First-principles data

Formula, Space group, Case, Method, Result
In4Sn, #87, -, r²SCAN+rVV10, mean absorption of a small sphere in water from 700 to 1350 nm 1.1 μm² per μm³; mean absorption of a small sphere in water from 400 to 700 nm 3.8 μm² per μm³
Ni3InC, Pm-3m, -, r2SCAN meta-GGA, mean absorption of a small sphere in water from 700 to 1350 nm 8.3 μm² per μm³; mean absorption of a small sphere in water from 400 to 700 nm 17.5 μm² per μm³
Zr4PdZn, Cmmm, "wavelength: 633, thickness: 10", DFT (PBE), mean absorption of a small sphere in water from 700 to 1350 nm 4.0 μm² per μm³; mean ε2 of the transitions between bands from 800 to 2500 nm 46.4
Mg3NiPt2Sn3, #119, -, r2SCAN meta-GGA, mean absorption of a small sphere in water from 700 to 1350 nm 3.0 μm² per μm³; mean absorption of a small sphere in water from 400 to 700 nm 36.1 μm² per μm³
Nb2ReAl, Fm-3m, "wavelength: 633, thickness: 10", DFT (PBEsol), mean absorption of a small sphere in water from 700 to 1350 nm 4.2 μm² per μm³; mean ε2 of the transitions between bands from 800 to 2500 nm 42.5
Mg2NiPtSn2, #115, -, r2SCAN meta-GGA, mean absorption of a small sphere in water from 700 to 1350 nm 3.7 μm² per μm³; mean absorption of a small sphere in water from 400 to 700 nm 32.4 μm² per μm³
Ag2Sb4Te3, P-3m1, -, r2SCAN meta-GGA, mean absorption of a small sphere in water from 700 to 1350 nm 3.0 μm² per μm³; mean absorption of a small sphere in water from 400 to 700 nm 11.9 μm² per μm³
Sc2Os6C, #225, "wavelength: 633, thickness: 10", r2SCAN meta-GGA, mean absorption of a small sphere in water from 700 to 1350 nm 3.8 μm² per μm³; mean ε2 of the transitions between bands from 800 to 2500 nm 59.5
MoNiSi, Pnma, -, r2SCAN meta-GGA, mean absorption of a small sphere in water from 700 to 1350 nm 4.6 μm² per μm³; mean absorption of a small sphere in water from 400 to 700 nm 12.8 μm² per μm³
Pt5CdAs, #123, -, r²SCAN+rVV10, mean absorption of a small sphere in water from 700 to 1350 nm 3.3 μm² per μm³; mean absorption of a small sphere in water from 400 to 700 nm 13.0 μm² per μm³
CaMgPd2, #225, -, r2SCAN meta-GGA, mean absorption of a small sphere in water from 700 to 1350 nm 3.7 μm² per μm³; mean absorption of a small sphere in water from 400 to 700 nm 38.6 μm² per μm³
Ir3Pd3Pt4H2, #25, "wavelength: 633, thickness: 10", DFT (PBEsol), mean absorption of a small sphere in water from 700 to 1350 nm 1.8 μm² per μm³; mean ε2 of the transitions between bands from 800 to 2500 nm 82.4
1T-palladium diselenide, -, "wavelength: 633, thickness: 10", r2SCAN meta-GGA, mean absorption of a small sphere in water from 700 to 1350 nm 3.3 μm² per μm³; mean ε2 of the transitions between bands from 800 to 2500 nm 51.2
ordered AgTe1.5Se0.5, #164, "wavelength: 633, thickness: 10", DFT (PBEsol), mean absorption of a small sphere in water from 700 to 1350 nm 2.2 μm² per μm³; mean ε2 of the transitions between bands from 800 to 2500 nm 82.7
ZrNiP8, P-31c, -, r2SCAN meta-GGA, mean absorption of a small sphere in water from 700 to 1350 nm 7.5 μm² per μm³; mean absorption of a small sphere in water from 400 to 700 nm 13.7 μm² per μm³
ScAuSi, #187, -, r²SCAN+rVV10, mean absorption of a small sphere in water from 700 to 1350 nm 3.0 μm² per μm³; mean absorption of a small sphere in water from 400 to 700 nm 11.5 μm² per μm³